Simulation summary

| Crystal | Space group | System | Functional | Remark | Result | experimental value |
|---|---|---|---|---|---|---|
| AuCaSrO2Cl | P2/m | - | PBEsol | - | directional harmonic mean hole mass ⟨1/mh*⟩⁻¹ 4.544 m0; Voigt–Reuss–Hill shear modulus 20.36 GPa; Hill Young's modulus EH 54.66 GPa; highest Γ-point phonon frequency of the simulation cell 602.9 cm⁻¹; enthalpy of mixing ΔH_mix from the R-3m end members Ca2AuO2Cl and Sr2AuO2Cl 7.729 meV per atom; ν (Hill average) 0.343 | - |
| ordered Cs0.5Rb0.5S | Imm2 | Se_{S}, doped with 4.17% selenium | HSE06 | - | computed largest spacing between adjacent energy levels near the Fermi level 2.736 eV; computed electronic gap between occupied and empty levels 2.736 eV | - |
| ZnCe2BaS5 | I4/mcm | - | HSE06 | doubtful | computed largest spacing between adjacent energy levels near the Fermi level 1.593 eV | - |
| Heusler InCu2Nd (110) surface | - | 4.7 Å thick film | TM | - | magnetic moment 0.96 μB per atom | - |
| Ga5PtSc3 | P-62m | - | PET-OMat-S (machine-learned potential) | - | volume 17.9 Å³ per atom | - |
| Al2Co2RhRuTa2 | P-4m2 | - | PBEsol | - | magnetic moment 0.27 μB per atom | - |
| Mo2WSe3Te3 | Cm | sheet, 2 monolayers | r2SCAN+rVV10 | doubtful | ionization potential (IP) 4.80 eV | - |
| Rh2Ni2AsP | P4mm | Pt substituting for Rh (next to 1 P), 1 in 8 | vdW-DF-C09 | - | density of states N(E) averaged over approximately EF ± 0.4 eV 0.296 states/eV per atom | - |
| TaMo | P4/nmm | - | HSE06 | - | density of states N(E) averaged over approximately EF ± 0.2 eV 0.602 states/eV per atom | - |
| Bi2SnZn | I-42d | - | PET-OMat-S (machine-learned potential) | - | softest optical mode frequency at q = 0 (negative if unstable) 33.78 cm⁻¹ | - |
| Pd3FeTi4 | P4/mmm | - | PET-OMat-S (machine-learned potential) | without LO-TO splitting | highest phonon wavenumber at q = 0 (without LO–TO splitting) 293 cm⁻¹ | - |
| SrLa2P | R3m | - | PBEsol | without LO-TO splitting | highest phonon wavenumber at q = 0 (without LO–TO splitting) 277 cm⁻¹ | - |
| Cs2NaLi2Br5 | C2/m | - | PET-OMat-S+D3(BJ) (machine-learned potential) | - | θD from elastic constants 157.9 K | - |
| wadsleyite (Mg2SiO4) | Imma | Na substituting for Mg (site 1 of 3), 1 in 8 | HSE06 | - | computed largest spacing between adjacent energy levels near the Fermi level 5.961 eV; computed electronic gap between occupied and empty levels 0.000 eV; total spin moment ms of the cell 1 μ_B; highest spin moment of any atom 0.271 μ_B | undoped Mg2SiO4 (forsterite, Pnma): band gap 8.7 eV (300 K, normal-incidence specular reflectance) |
| Hf2Ta3Ge4 | P21/c | neutral Ta-on-Ge antisite (next to 1 Ge, 3 Hf and 5 Ta), 36-atom cell | r²SCAN | - | average outward displacement of the defect's nearest neighbors 0.037 Å; largest displacement magnitude among host-lattice atoms 0.216 Å | - |
| CrMoAsP3 | Cm | - | r²SCAN | - | heat of formation -0.32 eV per atom | - |